Calculated properties

β-gallia, Si–Be defect pair (SiGa–BeGa), charge +1, spin 1/2, on the Ga site with 4 O at a mean 1.84 Å and the Ga site with 4 O at a mean 1.84 Å, about Cs symmetry, nucleus: Ga with 4 O at 1.83 to 1.89 Å, 4.37 Å from the atom with the most spin; r2SCAN on HSE06 geometries (remark: the isotropic part lacks core polarization; in a test radical the isotropic part was over 25% off the all-electron value); isotropic ⁶⁹Ga hyperfine coupling a: -3.58 MHz; axial ⁶⁹Ga hyperfine coupling b (A∥ = a + 2b): 0.20 MHz
hexagonal gallium(III) nitride, Sc–Mn defect pair (ScGa–MnGa), charge +1, spin 3/2, about Cs symmetry, nucleus: Ga with 4 N at 1.92 to 1.97 Å, 3.24 Å from the atom with the most spin, mean of 2 alike; HSE (remark: the isotropic part lacks core polarization); isotropic ⁶⁹Ga hyperfine coupling a: 19.4 MHz; axial ⁶⁹Ga hyperfine coupling b (A∥ = a + 2b): 1.61 MHz
alpha-quartz silicon dioxide, Ga–As defect pair (GaSi–AsSi), charge -1, spin 1/2, about C1 symmetry, nucleus: Ga with 4 O at 1.80 to 1.82 Å, part of the defect, 3.25 Å from the atom with the most spin; HSE (remark: this charge is never the stable one; the isotropic part lacks core polarization); isotropic ⁶⁹Ga hyperfine coupling a: 62.3 MHz; axial ⁶⁹Ga hyperfine coupling b (A∥ = a + 2b): 3.38 MHz
alpha-aluminium oxide (No. 167), vacancy–Ga defect pair (VO–GaAl), charge -1, spin 1/2, about C1 symmetry, nucleus: Ga with 3 O at 1.99 to 2.21 Å, part of the defect and with the most spin; r2SCAN on HSE06 geometries (remark: the isotropic part lacks core polarization; in a test radical the isotropic part was over 25% off the all-electron value); isotropic ⁶⁹Ga hyperfine coupling a: 681 MHz; axial ⁶⁹Ga hyperfine coupling b (A∥ = a + 2b): 116 MHz